Simulation summary

Calculations on B₆P [R3̄m] with diffusion Monte Carlo on cohesion (with LDA's fixed nodes) yield a cohesive energy E_coh from diffusion quantum Monte Carlo of 5.96 eV/atom. Calculations on K₃Ca₂SbO₆ [C2/m] with diffusion Monte Carlo on cohesion (with LDA's fixed nodes) yield a cohesive energy E_coh from diffusion quantum Monte Carlo of 4.44 eV/atom. With diffusion Monte Carlo on cohesion (with LDA's fixed nodes), we obtain for PCl2F [Pnma] a cohesive energy E_coh from diffusion quantum Monte Carlo of 3.04 eV/atom. Calculations on Ba₈SrB₆N₁₂ [Pm3̄m] with diffusion Monte Carlo on cohesion (with LDA's fixed nodes) yield a cohesive energy E_coh from diffusion quantum Monte Carlo of 5.30 eV/atom. With diffusion Monte Carlo on cohesion (with LDA's fixed nodes), we obtain for Ba(OCN)I [Pnma] a cohesive energy E_coh from diffusion quantum Monte Carlo of 5.27 eV/atom. With diffusion Monte Carlo on cohesion (with LDA's fixed nodes), we obtain for t-Na₃PS₄ a cohesive energy E_coh from diffusion quantum Monte Carlo of 3.36 eV/atom. With diffusion Monte Carlo on cohesion (with LDA's fixed nodes), we obtain for SbSiTe₃ [R3̄] a cohesive energy E_coh from diffusion quantum Monte Carlo of 3.01 eV/atom. Calculations on titanite-type CaAlSiO₄F with diffusion Monte Carlo on cohesion (with LDA's fixed nodes) yield a cohesive energy E_coh from diffusion quantum Monte Carlo of 6.24 eV/atom. Calculations on CsCa(NO₂)₃ [R3] with diffusion Monte Carlo on cohesion (with LDA's fixed nodes) yield a cohesive energy E_coh from diffusion quantum Monte Carlo of 4.03 eV/atom. With diffusion Monte Carlo on cohesion (with LDA's fixed nodes), we obtain for SrTeO₃ [P2₁/m] a cohesive energy E_coh from diffusion quantum Monte Carlo of 4.45 eV/atom. Calculations on SrAlSiN₃ [P2₁] with diffusion Monte Carlo on cohesion (with LDA's fixed nodes) yield a cohesive energy E_coh from diffusion quantum Monte Carlo of 5.521 eV/atom. With diffusion Monte Carlo on cohesion (with LDA's fixed nodes), we obtain for β-Ge₃N₄ a cohesive energy E_coh from diffusion quantum Monte Carlo of 4.67 eV/atom. With diffusion Monte Carlo on cohesion (with LDA's fixed nodes), we obtain for BaSrMgSi₂O₇ [P2₁] a cohesive energy E_coh from diffusion quantum Monte Carlo of 6.116 eV/atom. Calculations on alpha-CsSb with diffusion Monte Carlo on cohesion (with LDA's fixed nodes) yield a cohesive energy E_coh from diffusion quantum Monte Carlo of 2.30 eV/atom. With diffusion Monte Carlo on cohesion (with LDA's fixed nodes), we obtain for Ca₄As₂S [I4̄2d] a cohesive energy E_coh from diffusion quantum Monte Carlo of 3.86 eV/atom. Calculations on SbSiSe [C2/m] with diffusion Monte Carlo on cohesion (with LDA's fixed nodes) yield a cohesive energy E_coh from diffusion quantum Monte Carlo of 3.44 eV/atom. With diffusion Monte Carlo on cohesion (with LDA's fixed nodes), we obtain for CsBrF₄ [Immm] a cohesive energy E_coh from diffusion quantum Monte Carlo of 2.55 eV/atom. Calculations on Cs₂(N₃)Cl [P4/mbm] with diffusion Monte Carlo on cohesion (with LDA's fixed nodes) yield a cohesive energy E_coh from diffusion quantum Monte Carlo of 3.67 eV/atom. With diffusion Monte Carlo on cohesion (with LDA's fixed nodes), we obtain for SrAl₂As₂O₇ [R32] a cohesive energy E_coh from diffusion quantum Monte Carlo of 5.38 eV/atom. Calculations on B₅H₉ [I4mm] with diffusion Monte Carlo on cohesion (with LDA's fixed nodes) yield a cohesive energy E_coh from diffusion quantum Monte Carlo of 3.72 eV/atom. Calculations on β-Si₃N₄ with diffusion Monte Carlo on cohesion (with LDA's fixed nodes) yield a cohesive energy E_coh from diffusion quantum Monte Carlo of 6.09 eV/atom. Experimentally, Si3N4 (α, P31c) has a cohesive energy of 3993.2 kJ/mol. With diffusion Monte Carlo on cohesion (with LDA's fixed nodes), we obtain for β-ZrNBr a cohesive energy E_coh from diffusion quantum Monte Carlo of 5.986 eV/atom. With diffusion Monte Carlo on cohesion (with LDA's fixed nodes), we obtain for Ba(ClO3)2·H2O [C2/c] a cohesive energy E_coh from diffusion quantum Monte Carlo of 3.21 eV/atom. With diffusion Monte Carlo on cohesion (with LDA's fixed nodes), we obtain for Sr₂BeN₂ [C2/m] a cohesive energy E_coh from diffusion quantum Monte Carlo of 4.10 eV/atom.